r²SCAN+rVV10 run on clean Si(001)-2×1, reaction Si3H8(g) → SiH(SiH3)2* + H* (dissociative adsorption; SiH(SiH3)2 goes to the Ge atom and H to the Si atom) at the two atoms of one dimer (bare Si and bare Ge), 2.36 nm² cell finished: d(Si–Ge) at the TS (bond formed) = 2.92 Å, d(H–Si) at the TS (bond formed) = 1.63 Å, TS bond length of the Si–H bond that is cleaved = 1.71 Å, lower bound on the size of the imaginary frequency along the reaction coordinate at the TS = 98 cm-1
r²SCAN+rVV10 run on otherwise chlorine-covered germanium (001)-(2×1) surface, reaction SiH2Cl2(g) → SiHCl2* + H* (dissociative adsorption) at the two atoms of one dimer (bare Ge and bare Ge), 2.56 nm² supercell finished: d(Si–Ge) at the TS (bond formed) = 2.78 Å, d(H–Ge) at the TS (bond formed) = 1.66 Å, TS bond length of the Si–H bond that is cleaved = 1.77 Å, lower bound on the size of the imaginary frequency along the reaction coordinate at the TS = 123 cm-1